crystal, symmetry, system, method, result
orthorhombic Ac2Cu2O5, Pbam, -, r2SCAN+U, largest atomic moment 0.64 μB; magnetisation 0.00 T
tetragonal LiMnAs(001) surface, P4/nmm, -, r2SCAN, surface energy 0.39 J/m²
trigonal KBa2Nb2MoO9, P-3m1, -, r2SCAN, "gain of the lowest order found, collinear or not, over the try's own 22.9 meV per magnetic atom; gain of a non-collinear order with the crystal held 13.8 meV per magnetic atom; angle between the nearest spins that lie on no one line 120 °; gain of a non-collinear order over the lowest collinear one 13.8 meV per magnetic atom; gain of a non-coplanar order over the lowest flat or collinear one 0.0 meV per magnetic atom; lead of the lowest order, collinear or not, over parallel spins 205 meV per magnetic atom"
WRe, Fd-3m, (111) surface, r2SCAN, work function 4.00 eV
triclinic Cu5FeO4, P-1, -, r2SCAN+U, volume 13.8 Å³ per atom
Sr3NiPt5, P-3m1, compare: mixture, PBEsol, band gap in PBEsol 0.00 eV
Hf2GeO6, P212121, -, r2SCAN+U, net magnetic moment 0.00 μB per atom
monoclinic AlRuVO5, P2/c, -, r2SCAN+U, formation energy -2.31 eV per atom
tetragonal ZrFe4P2, P42/mnm, "double counting: fixed, kelvin: 600", r2SCAN+DMFT at 600 K with a fixed double counting, "magnetic ions' share of the states at the poorer edge of the gap by DMFT, taken as 0 if there is no gap or a wide band sets it 0.00 %"
cubic Fe3CoRh4, Im-3m, -, r2SCAN, computed band gap 0.00 eV
hexagonal Re4FeAlB2, P-6m2, -, r2SCAN, "gain of a non-collinear order over the lowest collinear one 11.7 meV per magnetic atom; gain of a non-collinear order with the crystal held 0.0 meV per magnetic atom; gain of a non-coplanar order over the lowest flat or collinear one 0.0 meV per magnetic atom; gain of the lowest order found, collinear or not, over the try's own 11.7 meV per magnetic atom; angle between the nearest spins that lie on no one line 120 °; net moment per magnetic atom with spins free to turn 0.00 μB"
rhombohedral Hf2Ta4W7, R-3m, -, r2SCAN, volume 17.9 Å³ per atom